Computed values

With r2SCAN+rVV10 with HSE06 band edges, we obtain for the rhombohedral LaAlO₃(10-14)/tetragonal CuInS₂(110) interface a valence offset (film less substrate) of -2.51 eV and a conduction offset (film less substrate) of 1.54 eV.